First-principles data

Task: estimate the r²SCAN+rVV10 result for the reaction Si-N + HBr → Si-Br + H-N of one molecule with one Si-N bond in amorphous SiBCN with 8% H (modelled as Si28B24N54C8H10) (at one 1.78 Å bond picked for a low transition state, with the attacked Si bonded to 3 N and 1 C, and the leaving N to 3 Si at angles of 107° and 119° to the bond) (remark: this method missed its lab check on reaction energies; the glass is a bond-switching model; other bonds change too; this glass's gap and easiest reactions may be those of defects; the molecule splits at another bond first; the attacked bond doesn't fully break).
Answer: Gibbs energy of reaction Δ_rG (25 °C, all partial pressures 1 bar) -0.04 eV, Gibbs energy of reaction Δ_rG (400 °C, all partial pressures 1 bar) 0.55 eV and Gibbs energy of reaction Δ_rG (900 °C, all partial pressures 1 bar) 1.30 eV

Task: estimate the r²SCAN+rVV10 result for the reaction Al-O + H2 → Al-H + H-O of one molecule with one Al-O bond in amorphous LaAlO3 (at one 1.78 Å bond picked for a low transition state, with the attacked Al bonded to 4 O, and the leaving O to 3 Al and 1 La at angles of 91°, 92° and 175° to the bond) (remark: this method missed its lab check on reaction energies; a learned potential made the glass; other bonds change too; the search is unsure in glasses with a metal; the attacked bond doesn't fully break).
Answer: Gibbs energy of reaction Δ_rG (25 °C, all partial pressures 1 bar) 1.04 eV, Gibbs energy of reaction Δ_rG (400 °C, all partial pressures 1 bar) 1.53 eV and Gibbs energy of reaction Δ_rG (900 °C, all partial pressures 1 bar) 2.20 eV

Task: estimate the r²SCAN+rVV10 result for the reaction Ca-O + H2 → Ca-H + H-O of one molecule with one Ca-O bond in CaMgSi2O6 glass (for one 2.31 Å bond chosen for a low-energy transition state, attacked Ca bonded to 6 O, leaving O bonded to 1 Si and 2 Ca at 108° and 132° to that bond) (remark: this method missed its lab check on reaction energies; a learned potential made the glass; other bonds change too; the search is unsure in glasses with a metal; the attacked bond doesn't fully break).
Answer: Gibbs energy of reaction Δ_rG (25 °C, all partial pressures 1 bar) 1.31 eV, Gibbs energy of reaction Δ_rG (400 °C, all partial pressures 1 bar) 1.82 eV and Gibbs energy of reaction Δ_rG (900 °C, all partial pressures 1 bar) 2.51 eV

Q: What does r²SCAN+rVV10 give for the reaction Hf-O + HCl → Hf-Cl + H-O of one molecule with one Hf-O bond in amorphous Hf2Si2O5N2 (at one 1.97 Å bond picked as typical, with the attacked Hf bonded to 4 O and 2 N, and the leaving O to 2 Hf at an angle of 132° to the bond) (remark: this method missed its lab check on reaction energies; a learned potential made the glass; other bonds change too; the search is unsure in glasses with a metal; the molecule falls apart with no barrier; the attacked bond doesn't fully break)?
A: The Gibbs energy of reaction Δ_rG (25 °C, all partial pressures 1 bar) is 0.93 eV, the Gibbs energy of reaction Δ_rG (400 °C, all partial pressures 1 bar) is 1.55 eV and the Gibbs energy of reaction Δ_rG (900 °C, all partial pressures 1 bar) is 2.35 eV.

Q: What does r²SCAN+rVV10 give for the reaction Si-O + CH3OH → Si-OCH3 + H-O of one molecule with one Si-O bond in amorphous SiO2 with one OH group per six Si atoms (Si36O75H6 model) (single site chosen for a low-energy product: bond length 1.61 Å, Si under attack with 4 O neighbors, departing O with 2 Si neighbors and a bond angle of 141°) (remark: this method missed its lab check on reaction energies; the glass is a bond-switching model)?
A: The Gibbs energy of reaction Δ_rG (25 °C, all partial pressures 1 bar) is -0.14 eV, the Gibbs energy of reaction Δ_rG (400 °C, all partial pressures 1 bar) is 0.51 eV and the Gibbs energy of reaction Δ_rG (900 °C, all partial pressures 1 bar) is 1.32 eV.

Q: What does r²SCAN+rVV10 give for the reaction Ga-O + H2O → Ga-OH + H-O of one molecule with one Ga-O bond in InGaZnO4 glass (representative Ga–O bond of 1.87 Å, attacked Ga 5-coordinated by O, leaving O bonded to 1 Ga, 2 Zn and 1 In at 103°, 106° and 131° to the bond) (remark: this method missed its lab check on reaction energies; a learned potential made the glass; other bonds change too; the search is unsure in glasses with a metal; the attacked bond doesn't fully break)?
A: The Gibbs energy of reaction Δ_rG (25 °C, all partial pressures 1 bar) is 0.61 eV, the Gibbs energy of reaction Δ_rG (400 °C, all partial pressures 1 bar) is 1.29 eV and the Gibbs energy of reaction Δ_rG (900 °C, all partial pressures 1 bar) is 2.16 eV.

Task: estimate the r²SCAN+rVV10 result for the reaction Si-H + HCl → Si-Cl + H2 of one molecule with one Si-H bond in hydrogenated amorphous silicon, with 10% H (modelled as H12Si108) (at one 1.49 Å bond picked for a low transition state, with the attacked Si bonded to H at 1.49, Si at 2.34, Si at 2.36 and Si at 2.37 Å, and the leaving H to 1 Si) (remark: this method missed its lab check on reaction energies; a learned potential made the glass; some cells of the glass have a lower form).
Answer: reaction Gibbs energy including by-product desorption to the gas phase at 25 °C and 1 bar of each gas 0.11 eV, reaction Gibbs energy including by-product desorption to the gas phase at 400 °C and 1 bar of each gas 0.21 eV and reaction Gibbs energy including by-product desorption to the gas phase at 900 °C and 1 bar of each gas 0.33 eV

Q: What does r²SCAN+rVV10 give for the reaction Sn-O + HBr → Sn-Br + H-O of one molecule with one Sn-O bond in SnO2 glass (attack at the Sn of one SnO6 unit, 2.17 Å bond taken as typical, leaving O shared by 3 Sn at 101° and 106° to this bond) (remark: this method missed its lab check on reaction energies; a learned potential made the glass; other bonds change too; the search is unsure in glasses with a metal; the molecule falls apart with no barrier)?
A: The Gibbs energy of reaction Δ_rG (25 °C, all partial pressures 1 bar) is 2.08 eV, the Gibbs energy of reaction Δ_rG (400 °C, all partial pressures 1 bar) is 2.71 eV and the Gibbs energy of reaction Δ_rG (900 °C, all partial pressures 1 bar) is 3.54 eV.

Task: estimate the r²SCAN+rVV10 result for the reaction S-S + HCl → S-Cl + H-S of one molecule with one S-S bond in amorphous GeS2 (at one 2.06 Å bond picked as typical, with the attacked S bonded to 1 S and 1 Ge, and the leaving S to 1 S and 1 Ge at an angle of 94° to the bond) (remark: this method missed its lab check on reaction energies; a learned potential made the glass).
Answer: Gibbs energy of reaction Δ_rG (25 °C, all partial pressures 1 bar) 0.78 eV, Gibbs energy of reaction Δ_rG (400 °C, all partial pressures 1 bar) 1.27 eV and Gibbs energy of reaction Δ_rG (900 °C, all partial pressures 1 bar) 1.89 eV

Task: estimate the r²SCAN+rVV10 result for the reaction Al-N + H2S → Al-SH + H-N of one molecule with one Al-N bond in AlN glass (attack at the Al of one AlN4 unit, 1.87 Å bond taken as typical, leaving N shared by 3 Al at 110° and 114° to this bond) (remark: this method missed its lab check on reaction energies; a learned potential made the glass; other bonds change too; the search is unsure in glasses with a metal; the molecule falls apart with no barrier; the attacked bond doesn't fully break).
Answer: Gibbs energy of reaction Δ_rG (25 °C, all partial pressures 1 bar) 4.24 eV, Gibbs energy of reaction Δ_rG (400 °C, all partial pressures 1 bar) 4.93 eV and Gibbs energy of reaction Δ_rG (900 °C, all partial pressures 1 bar) 5.82 eV